Crystal & Space group & Case & Method & Result \\
\hline
RuIrCuPt & P4mm & - & SevenNet-l3i5 (machine-learned potential) & lowest zone-center optical phonon frequency (negative if imaginary) 74.80 cm⁻¹ \\
Sr2InTaO6 & I4/m & on the lattice of Sr2GaTaO6 & PBEsol & lowest zone-center optical phonon frequency (negative if imaginary) -97.99 cm⁻¹; average high-frequency dielectric constant 4.446; orientationally averaged refractive index in the long-wavelength limit 2.108; optical birefringence (extraordinary minus ordinary) 0.035 \\
InGaCdO$_4$ & R3m & with the lattice vectors of InGaZnO$_4$ & PBEsol & lowest zone-center optical phonon frequency (negative if imaginary) 49.44 cm⁻¹ \\
AlTaO$_4$ & Cmmm & at 3 gigapascals & PBEsol & lowest zone-center optical phonon frequency (negative if imaginary) 115.7 cm⁻¹ \\